Simulation summary

According to r²SCAN, a neutral Ni vacancy (next to 2 Ag and 10 Ni) in Ni7Ag in Fm-3m (32-atom cell) has a mean density of states in a window of roughly ±0.4 eV centred on E_F of 1.172 states/eV per atom, a spin polarization near the Fermi level of -74.55 %, a net magnetic moment of the simulation cell (spin only) of 19.28 Bohr magnetons and a largest on-site spin moment of 0.821 Bohr magnetons.
At the PET-MAD-S 1.6+D3(BJ) (machine-learned potential) level, ordered Zr0.5Ti0.5Cl4 in P2 shows a G_VRH of 7.87 GPa, a Young's modulus (Voigt–Reuss–Hill average) of 19.74 GPa, a max. Γ phonon freq. (computed cell) of 446.0 1/cm, a ΔE_mix vs. P2/c ZrCl4 and P2/c TiCl4 of 1.861 meV/atom and a ν_H of 0.255.
At the MACE-MPA-0 (machine-learned potential) level, a neutral oxygen interstitial defect in ordered YSc0.5Ga0.5N2 in R3m (pure-element reservoirs, 32-atom supercell) shows an E_form of -0.20 eV.
At the RPBE level, a (100) slab of FeB-type hafnium monosilicide (10.3 Å thick layer) shows a mean density of states in a window of roughly ±0.2 eV centred on E_F of 0.464 states/eV per atom.